compound & symmetry & system & theory & remark & highest zone-center phonon frequency [cm-1] \\
\hline
Hg3Mg5S5Se3 & P3m1 & - & PBEsol & without LO-TO splitting & 379 \\
C49 HfSi2 & - & - & HSE06 & without LO-TO splitting & 451 \\
InTlS & No. 63 & lattice fixed to that of KInS & PET-MAD-S 1.6 (machine-learned potential) & without LO-TO splitting & 198 \\
ZnTi2N MAX phase & - & (0001) in-plane biaxial strain of +1% & HSE06 & without LO-TO splitting & 610 \\
Zn3Cd2S2Te3 & No. 160 & P = 1.5 GPa & r2SCAN & without LO-TO splitting & 322 \\
Ag2CuSr3As3 & No. 155 & P = 6 GPa & HSE06 & without LO-TO splitting & 247 \\
sudovikovite (PtSe2) & - & uniaxially strained by +0.5% along [11-20] & r2SCAN+D3(BJ) & without LO-TO splitting & 228 \\
Al4NP3 & No. 38 & - & PET-MAD-S 1.6 (machine-learned potential) & without LO-TO splitting & 564 \\
In5AlN3As3 & P3m1 & - & PET-OMat-S (machine-learned potential) & without LO-TO splitting & 506 \\
SnGe & No. 156 & - & HSE12s & without LO-TO splitting & 248 \\
Ru2LaSiAs & No. 107 & (001) in-plane biaxial strain of -0.5% & PET-MAD-S 1.6 (machine-learned potential) & without LO-TO splitting & 333 \\
CdMgLi2As2 & No. 115 & - & PBEsol & without LO-TO splitting & 366 \\